Computed values

Q: What does GGA-PBEsol give for the band of the Zr-O stretch of OH bonded to Zr (the higher in wavenumber of 2 such; one mode per cell) at the reacting site before the step Zr-O-H* + Hf(NMe2)4 → Zr-O-Hf(NMe2)3* + HNMe2 (earlier: ZrCl4 binds at O-H and loses Cl as HCl, then H2O replaces the grafted group's Cl with OH, releasing HCl (three times)) on hydroxylated α-cristobalite SiO2(101) (single silanols, 4.9 OH/nm²) (1.6 nm² cell)?
A: The mean bond distance of the stretching bonds is 1.913 Å.